Simulation summary

H₄NiO₂I₂ in Pmna, #53, at a pressure of 2.5 GPa
functional: TASK
magnetic moment: 0.2 μB/atom

Mn₂Ni₃AlS₈ in R-3m, #166
functional: DFT (LDA)
magnetic moment: 0.4 μB/atom

Fe₄Pt in I4/m, #87, ↑↑ spin arrangement
functional: MGGAC
magnetic moment: 2.4 μB/atom

CoAg7 in I4/mmm
functional: DFT (LDA)
magnetic moment: 0.0 μB/atom

LiOsP2O6 in R3m
functional: TASK
magnetic moment: 0.3 μB/atom

Na₂ScCrSe₄ in P2/m, #10, magnetic ordering: UUD
functional: DFT-r2SCAN
magnetic moment: 0.1 μB/atom

VFe₃ in Pm-3m, #221
functional: DFT-PBEsol
remark: doubtful
magnetic moment: 0.7 μB/atom

manganese(II) sulfide (MnS) in I-4m2, #119
functional: DFT-HSE06
magnetic moment: 0.0 μB/atom

Ni₅Si in C2/m, #12, with the lattice vectors of Cu₅Si
functional: DFT-r2SCAN
magnetic moment: 0.3 μB/atom

H₂MnO₂ in C2/m, #12, biaxially strained by -3% in the (001) plane
functional: r2SCAN+rVV10
magnetic moment: 0.0 μB/atom

Co₃Pd in P-6m2, #187
functional: r2SCAN+rVV10
magnetic moment: 1.5 μB/atom

L12 FePd₃ in Pm-3m, #221, AFM, alternating (110) planes
functional: DFT-PBEsol
magnetic moment: 0.0 μB/atom
experimental value: FePd3 (Cu3Au type, Pm-3m): saturation moment per atom = 1.09 μB (0 K, ordered state)

FeCo₃Ni₃ in P6₃/m, #176, biaxially strained by -2.4% in the (0001) plane
functional: DFT-PBEsol
magnetic moment: 1.3 μB/atom

CrV₂CN₂ in Fmmm, #69, biaxially strained by +0.5% in the (001) plane
functional: DFT-HSE06
magnetic moment: 0.2 μB/atom

Pd₃Ni₅ in P4/mmm, #123
functional: BEEF-vdW
magnetic moment: 0.6 μB/atom

BaMnSb in P4/nmm
functional: v2-sregTM
remark: not the ground state
magnetic moment: 1.3 μB/atom